Computed values

| Compound | System | Theory | Remark | Result |
|---|---|---|---|---|
| amorphous In-Ga-Zn oxide (In:Ga:Zn = 3:2:1) | O atom (bonded to 2 Ga and 1 Zn; 3.22 Å from the defect) at an O vacancy (charge 0; the missing O was bonded to 1 In, 1 Ga and 1 Zn; nearest metals Zn at 1.5 Å, Ga at 1.7 Å, In at 2.5 Å, In at 3.1 Å and Ga at 3.4 Å) | LAK on r²SCAN geometries | such values missed their lab check; a learned potential made the glass | ¹⁷O quadrupolar coupling constant C_Q 3.88 MHz |
| amorphous Ga-Zn oxide (Ga:Zn = 1:1) | O atom (bonded to 2 Ga and 2 Zn; 3.04 Å from the defect) at interstitial H (charge -1; as H on metal; nearest metals Zn at 1.6 Å, Zn at 1.8 Å, Ga at 3.1 Å, Ga at 3.1 Å and Zn at 3.3 Å) | DFT-r2SCAN | such values missed their lab check; a learned potential made the glass; usually not the lowest form at this charge | ¹⁷O quadrupolar coupling constant C_Q -2.95 MHz; quadrupolar asymmetry 0.23 |
| In-Ga-Zn oxide (amorphous, 1:4:1 metal atomic ratio) | O atom (bonded to 3 Ga and 1 Zn at 1.86 to 2.26 Å), defect-free, quenched sample 3 | r²SCAN with semicore states | such values missed their lab check; a learned potential made the glass | ¹⁷O quadrupolar coupling constant C_Q 3.43 MHz |
| a-InGaO (In:Ga = 1:2) | O atom (bonded to 3 Ga; 2.76 Å from the defect) at an O vacancy holding one H (charge -1; as H on metal; the missing O was bonded to 3 Ga; nearest metals Ga at 1.9 Å, Ga at 2.1 Å, Ga at 2.4 Å, Ga at 2.7 Å and Ga at 3.4 Å) | LAK on r²SCAN geometries | such values missed their lab check; a learned potential made the glass; it may ionize in a larger cell; metals trap two of the electrons, and in HSE06 such forms are almost never as stable as charge +1 | ¹⁷O quadrupolar coupling constant C_Q 4.49 MHz |
| amorphous In-Ga-Zn oxide (In:Ga:Zn = 3:1:1) | O atom (bonded to 2 In and 1 Ga; 3.56 Å from the defect) at an O vacancy (charge +2; the missing O was bonded to 3 In and 1 Zn; nearest metals In at 2.5 Å, In at 2.6 Å, Zn at 2.7 Å, In at 2.9 Å and In at 3.4 Å) | HSE06 on r²SCAN geometries | such values missed their lab check; a learned potential made the glass | ¹⁷O quadrupolar coupling constant C_Q 6.43 MHz |
| amorphous In-Ga-Zn oxide (In:Ga:Zn = 2:3:1) | O atom (bonded to 3 Ga; 2.72 Å from the defect) at interstitial H (charge +1; as a hydroxyl; nearest metals Ga at 2.3 Å, Ga at 2.5 Å, Ga at 2.5 Å, Ga at 2.9 Å and Zn at 3.0 Å) | DFT-r2SCAN | such values missed their lab check; a learned potential made the glass; includes a lasting rearrangement of the glass | ¹⁷O quadrupolar coupling constant C_Q 6.21 MHz; quadrupolar asymmetry 0.41 |
| amorphous Ga-Zn oxide (Ga:Zn = 1:2) | O atom (bonded to 1 Ga and 3 Zn; 3.90 Å from the defect) at interstitial H (charge -1; as a hydroxyl; nearest metals Zn at 2.5 Å, Ga at 2.5 Å, Zn at 2.6 Å, Zn at 2.7 Å and Zn at 3.0 Å) | LAK on r²SCAN geometries | such values missed their lab check; a learned potential made the glass; metals trap two of the electrons, and in HSE06 such forms are almost never as stable as charge +1; includes a lasting rearrangement of the glass | ¹⁷O quadrupolar coupling constant C_Q 3.06 MHz |
| a-GaZnO (Ga:Zn = 1:5) | O atom (bonded to 4 Zn; 3.58 Å from the defect) at interstitial H (charge -1; as a hydroxyl; nearest metals Zn at 2.4 Å, Zn at 2.5 Å, Zn at 2.5 Å, Zn at 2.6 Å and Ga at 2.8 Å) | DFT-r2SCAN | such values missed their lab check; a learned potential made the glass; metals trap two of the electrons, and in HSE06 such forms are almost never as stable as charge +1; includes a lasting rearrangement of the glass | ¹⁷O quadrupolar coupling constant C_Q -2.29 MHz; quadrupolar asymmetry 0.41 |
| In-Ga-Zn oxide (amorphous, 4:1:1 metal atomic ratio) | O atom (bonded to 4 In; 3.17 Å from the defect) at interstitial H (charge +1; as a hydroxyl; nearest metals In at 2.6 Å, In at 2.7 Å, In at 2.7 Å, In at 3.0 Å and In at 3.1 Å) | DFT-r2SCAN | such values missed their lab check; a learned potential made the glass | ¹⁷O quadrupolar coupling constant C_Q 3.28 MHz; quadrupolar asymmetry 0.22 |
| In-Ga-Zn oxide (amorphous, 1:3:6 metal atomic ratio) | O atom (bonded to 1 In, 1 Ga and 2 Zn; 3.78 Å from the defect) at interstitial H (charge -1; as a hydroxyl; nearest metals Zn at 2.6 Å, Zn at 2.6 Å, Zn at 2.6 Å, Ga at 2.6 Å and Zn at 2.8 Å) | HSE06 on r²SCAN geometries | such values missed their lab check; a learned potential made the glass; it may ionize in a larger cell; metals trap two of the electrons, and in HSE06 such forms are almost never as stable as charge +1; includes a lasting rearrangement of the glass | ¹⁷O quadrupolar coupling constant C_Q 1.76 MHz |
| In-Ga-Zn oxide (amorphous, 5:1:6 metal atomic ratio) | O atom (bonded to 3 In and 1 Zn; 3.58 Å from the defect) at interstitial H (charge +1; as a hydroxyl; nearest metals In at 2.4 Å, Zn at 2.5 Å, In at 2.6 Å, In at 2.7 Å and In at 3.0 Å) | DFT-r2SCAN | such values missed their lab check; a learned potential made the glass | ¹⁷O quadrupolar coupling constant C_Q 2.58 MHz; quadrupolar asymmetry 0.84 |
| a-InGaO (In:Ga = 3:1) | O atom (bonded to 3 In and 1 Ga; 3.75 Å from the defect) at interstitial H (charge -1; as a hydroxyl; nearest metals In at 2.3 Å, In at 2.4 Å, In at 2.7 Å, In at 2.9 Å and In at 2.9 Å) | HSE06 on r²SCAN geometries | such values missed their lab check; a learned potential made the glass; metals trap two of the electrons, and in HSE06 such forms are almost never as stable as charge +1 | ¹⁷O quadrupolar coupling constant C_Q 2.88 MHz |